compound  space group  case  functional  remark  result
In3Sc2  P4/m, no. 83  V_In^0 defect (next to 8 In and 4 Sc), 30-atom supercell, Sc-rich conditions  PET-OMat-S (machine-learned potential)  -  formation energy 0.19 eV
GeSi3  Pm, no. 6  V_Si^0 defect (site 11 of 12), 32-atom simulation cell  hybrid DFT (HSE06)  -  computed gap between filled and empty levels 0.000 eV
TlAu3O6  C2/m  -  rVV10  -  computed smallest direct gap 1.020 eV
Sr2Ba3Sb3  P63/mcm, no. 193  -  hybrid DFT (HSE06)  -  density of states within about 0.4 eV of the Fermi level 0.319 states/eV per atom
SrZnIn3  Fmm2  -  DFT-PBEsol  -  volume 25.2 Å³/atom
NiSrSi2(11-20) surface  R3m, no. 160  7.8 Å slab  HSE03  -  computed band gap 0.00 eV
trivanadium tetrasulfide  C2/m, no. 12  -  PBEsol+DMFT  not the ground state  largest lasting moment of a d shell in the paramagnet 1.908 μB; largest instantaneous moment of a d shell 2.402 μB
Nb2TiC3  C2/m  O substituting for C (site 1 of 2), 1 in 18  hybrid DFT (HSE06)  -  substitution energy -3.16 eV
PdGeSe4  -  sheet  DFT (LDA)  -  electron affinity 5.38 eV
Bi2SnMg(110) surface  I-42d, no. 122  11.9 Å slab  DFT (r2SCAN)  -  mean distance to the nearest neighbour 2.880 Å; distance between the film's outermost nuclei 10.54 Å; shortest distance between two atoms 2.809 Å
RbNbCl6  R-3  (11-20) surface, 4.7 Å film  MS0  doubtful: it includes the strain energy of another functional's geometry  surface energy 0.04 J/m2
Tl2MnCl2Br4  I4/mmm  (101) surface, 17.1 Å film  r²SCAN+rVV10  -  ionization energy 6.81 eV
Cu2Al3  P-3m1  Ni substituting for Cu, 1 in 12  r²SCAN+rVV10  -  substitution energy -1.37 eV
Zn7Hf6(10-11) surface  R-3m, no. 166  13.3 Å slab  vdW-DF3-opt2  -  work function 4.00 eV
manganese gallate  C2/m, no. 12  -  HISS  not the ground state  net magnetic moment 0.71 μB/atom
Ag3Pt2  R-3m, no. 166  -  DFT (r2SCAN)  -  lattice constant a 2.807 Å; lattice constant c 35.56 Å
CoCr2(001) surface  I4/mmm, no. 139  11.1 Å slab  DFT (r2SCAN)  -  work function 5.12 eV
Bi3Y6TeSe2(010) surface  C2/m, no. 12  6.4 Å slab  PET-OMat-S (machine-learned potential)  -  surface energy 0.89 J/m2
CuRh3Ti2(10-10) surface  P-3m1, no. 164  11.1 Å slab  rev-vdW-DF2  -  density of states within about 0.2 eV of the Fermi level 0.646 states/eV per atom
Co3Ta(0001) surface  P63/mmc, no. 194  10.3 Å slab  HSE03  -  work function 4.82 eV
bcc vanadium  -  Ge_V defect, on 1 of 32 sublattice sites  BEEF-vdW  -  density of states within about 0.4 eV of the Fermi level 1.579 states/eV per atom
Y3Au2Zn3  Cmcm  (110) surface, 8.1 Å film  PET-OMAD-S (machine-learned potential)  -  surface energy 1.27 J/m2
GaZn2Pd4Mg  P4/mmm, no. 123  V_Pd^0 defect, 32-atom simulation cell  vdW-DF-C09  -  density of states within about 0.4 eV of the Fermi level 0.328 states/eV per atom
Ga2Ta4C  -  (100) film, around 7 Å in thickness, indices relative to the ordered structure's axes, outermost Ta exchanged for Nb  DFT (LDA)  -  density of states within about 0.2 eV of the Fermi level 0.756 states/eV per atom